Calculated properties

When AuAg7InSn (space group Pm) (uniaxial strain ∥ [001]: +0.8%) is calculated with PBEsol, the cell volume per atom is 18.2 A^3/atom.